Crystal & Space group & Functional & Result \\
\hline
Ag3SeF2 & Immm & r2SCAN meta-GGA & Ag 4d electron count per atom (filled states) 9.8; E$_{F}$-referenced center of mass of the occupied Ag 4d partial DOS -3.15 eV; Se 4p electron count per atom (filled states) 4.6; E$_{F}$-referenced center of mass of the occupied Se 4p partial DOS -3.51 eV; F 2p electron count per atom (filled states) 5.7; E$_{F}$-referenced center of mass of the occupied F 2p partial DOS -4.54 eV \\
IrFeKO$_{6}$ & C2 & r2SCAN+U & O 2p electron count per atom (filled states) 4.8; occupied O 2p band center relative to the valence band maximum -3.08 eV \\
FeBiBa$_{2}$O$_{6}$ & Fm$\bar{3}$m & r2SCAN+U & Ba 5p electron count per atom (filled states) 5.9; occupied Ba 5p band center relative to the valence band maximum -10.90 eV; Bi 6s electron count per atom (filled states) 1.0; occupied Bi 6s band center relative to the valence band maximum -9.55 eV; Bi 6p electron count per atom (filled states) 1.1; occupied Bi 6p band center relative to the valence band maximum -4.64 eV \\
C$_{12}$H$_{11}$BrN$_{2}$O & P$\bar{1}$ & r2SCAN+rVV10 & C 2p electron count per atom (filled states) 2.7; occupied C 2p band center relative to the valence band maximum -4.90 eV; H 1s electron count per atom (filled states) 0.7; occupied H 1s band center relative to the valence band maximum -5.36 eV; O 2p electron count per atom (filled states) 4.7; occupied O 2p band center relative to the valence band maximum -2.75 eV \\
CuMnSrAs$_{2}$ & I$\bar{4}$m2 & r2SCAN meta-GGA & Mn 3d electron count per atom (filled states) 5.5; E$_{F}$-referenced center of mass of the occupied Mn 3d partial DOS -3.31 eV; Cu 3d electron count per atom (filled states) 9.7; E$_{F}$-referenced center of mass of the occupied Cu 3d partial DOS -3.08 eV; As 4s electron count per atom (filled states) 1.8; E$_{F}$-referenced center of mass of the occupied As 4s partial DOS -11.24 eV \\
SnPtCa$_{2}$O$_{6}$ & P2$_{1}$/c & r2SCAN meta-GGA & O 2p electron count per atom (filled states) 5.1; occupied O 2p band center relative to the valence band maximum -3.13 eV \\
Ag$_{5}$Mg$_{4}$La & P4/mmm & r2SCAN meta-GGA & La 5d electron count per atom (filled states) 2.5; E$_{F}$-referenced center of mass of the occupied La 5d partial DOS -1.56 eV; La 4f electron count per atom (filled states) 0.2; E$_{F}$-referenced center of mass of the occupied La 4f partial DOS -1.28 eV; Ag 4d electron count per atom (filled states) 9.9; E$_{F}$-referenced center of mass of the occupied Ag 4d partial DOS -5.27 eV \\
BiCdCaSrAs & Cmc2$_{1}$ & r2SCAN+rVV10 & Cd 4d electron count per atom (filled states) 10; occupied Cd 4d band center relative to the valence band maximum -9.25 eV; Bi 6s electron count per atom (filled states) 1.8; occupied Bi 6s band center relative to the valence band maximum -10.86 eV; Bi 6p electron count per atom (filled states) 4.7; occupied Bi 6p band center relative to the valence band maximum -2.05 eV \\
Ni$_{4}$BaSb$_{2}$ & R$\bar{3}$m & r2SCAN meta-GGA & Ba 5p electron count per atom (filled states) 6.0; E$_{F}$-referenced center of mass of the occupied Ba 5p partial DOS -14.18 eV; Ni 3d electron count per atom (filled states) 9.0; E$_{F}$-referenced center of mass of the occupied Ni 3d partial DOS -1.76 eV; Sb 5s electron count per atom (filled states) 1.7; E$_{F}$-referenced center of mass of the occupied Sb 5s partial DOS -10.15 eV \\
C$_{14}$H$_{11}$KO$_{4}$ & C2/c & r2SCAN+rVV10 & K 3p electron count per atom (filled states) 6.0; occupied K 3p band center relative to the valence band maximum -11.34 eV; H 1s electron count per atom (filled states) 0.7; occupied H 1s band center relative to the valence band maximum -5.40 eV; C 2p electron count per atom (filled states) 2.7; occupied C 2p band center relative to the valence band maximum -4.24 eV \\
GaIrRhSc & Pmmm & r2SCAN meta-GGA & Sc 3d electron count per atom (filled states) 1.8; E$_{F}$-referenced center of mass of the occupied Sc 3d partial DOS -3.21 eV; Rh 4d electron count per atom (filled states) 8.4; E$_{F}$-referenced center of mass of the occupied Rh 4d partial DOS -2.83 eV; Ir 5d electron count per atom (filled states) 8.1; E$_{F}$-referenced center of mass of the occupied Ir 5d partial DOS -3.04 eV \\
CaAgLiCl$_{4}$ & Imma & r2SCAN meta-GGA & Ag 4d electron count per atom (filled states) 9.9; occupied Ag 4d band center relative to the valence band maximum -1.35 eV; Cl 3p electron count per atom (filled states) 5.7; occupied Cl 3p band center relative to the valence band maximum -2.24 eV \\